According to GW (G0W0 from PBE), Na2As2SnS6 [P-3] has a calculated min. direct gap of 2.428 eV.